Computed values

We ran r2SCAN shifted to the HSE06 gap on magnesium sulfide (MgS) [P6₃mc, no. 186] and found that its direct-transition absorption onset at α = 1 × 10⁴ cm⁻¹ is 4.56 eV, its computed offset of the absorption onset above the band gap is 0.04 eV, its direct-transition absorption onset at α = 10 × 10⁴ cm⁻¹ is 5.45 eV, its optical absorption coefficient for vertical transitions at a wavelength of 589 nm is 0.00 per μm and its ideal solar cell efficiency for a 0.5 μm thick absorber with direct absorption only is 0.0 %. We ran r2SCAN+rVV10 shifted to the HSE06 gap on C22H27Cl2NSn [C2] and found that its direct-transition absorption onset at α = 1 × 10⁴ cm⁻¹ is 5.29 eV, its computed offset of the absorption onset above the band gap is 0.03 eV, its direct-transition absorption onset at α = 10 × 10⁴ cm⁻¹ is 5.49 eV, its optical absorption coefficient for vertical transitions at a wavelength of 589 nm is 0.00 per μm and its ideal solar cell efficiency for a 0.5 μm thick absorber with direct absorption only is 0.0 %. We ran r2SCAN shifted to the HSE06 gap on Ba₅Dy₈Zn₄O₂₁ [I4/m, no. 87] (remark: 4f levels left out) and found that its direct-transition absorption onset at α = 1 × 10⁴ cm⁻¹ is 5.41 eV, its computed offset of the absorption onset above the band gap is 0.55 eV, its direct-transition absorption onset at α = 10 × 10⁴ cm⁻¹ is 5.96 eV, its optical absorption coefficient for vertical transitions at a wavelength of 589 nm is 0.00 per μm and its ideal solar cell efficiency for a 0.5 μm thick absorber with direct absorption only is 0.0 %. We ran r2SCAN shifted to the HSE06 gap on Ag₂CuAlF₆ [C2/m, no. 12] and found that its direct-transition absorption onset at α = 1 × 10⁴ cm⁻¹ is 3.19 eV, its computed offset of the absorption onset above the band gap is 0.16 eV, its direct-transition absorption onset at α = 10 × 10⁴ cm⁻¹ is 3.54 eV, its optical absorption coefficient for vertical transitions at a wavelength of 589 nm is 0.00 per μm and its ideal solar cell efficiency for a 0.5 μm thick absorber with direct absorption only is 2.8 %. When RbAc(HF₂)₂F₂ [C2/c, no. 15] is calculated with r2SCAN shifted to the HSE06 gap, the direct-transition absorption onset at α = 1 × 10⁴ cm⁻¹ is 9.03 eV, the computed offset of the absorption onset above the band gap is 0.13 eV, the direct-transition absorption onset at α = 10 × 10⁴ cm⁻¹ is 10.42 eV, the optical absorption coefficient for vertical transitions at a wavelength of 589 nm is 0.00 per μm and the ideal solar cell efficiency for a 0.5 μm thick absorber with direct absorption only is 0.0 %. We ran r2SCAN+rVV10 shifted to the HSE06 gap on lithium iodide (LiI) [P6₃mc, no. 186] and found that its direct-transition absorption onset at α = 1 × 10⁴ cm⁻¹ is 5.50 eV, its computed offset of the absorption onset above the band gap is 0.02 eV, its direct-transition absorption onset at α = 10 × 10⁴ cm⁻¹ is 6.21 eV, its optical absorption coefficient for vertical transitions at a wavelength of 589 nm is 0.00 per μm and its ideal solar cell efficiency for a 0.5 μm thick absorber with direct absorption only is 0.0 %. We ran r2SCAN+U shifted to the HSE06 gap on MgMnSi₄O₁₀ [P4/ncc, no. 130] and found that its direct-transition absorption onset at α = 1 × 10⁴ cm⁻¹ is 6.37 eV, its computed offset of the absorption onset above the band gap is 1.97 eV, its direct-transition absorption onset at α = 10 × 10⁴ cm⁻¹ is 7.65 eV, its optical absorption coefficient for vertical transitions at a wavelength of 589 nm is 0.00 per μm and its ideal solar cell efficiency for a 0.5 μm thick absorber with direct absorption only is 0.0 %. We ran r2SCAN+rVV10 shifted to the HSE06 gap on C₈H₁₇N₅O₅Zn [C2, no. 5] and found that its direct-transition absorption onset at α = 1 × 10⁴ cm⁻¹ is 6.90 eV, its computed offset of the absorption onset above the band gap is 0.84 eV, its direct-transition absorption onset at α = 10 × 10⁴ cm⁻¹ is 7.24 eV, its optical absorption coefficient for vertical transitions at a wavelength of 589 nm is 0.00 per μm and its ideal solar cell efficiency for a 0.5 μm thick absorber with direct absorption only is 0.0 %.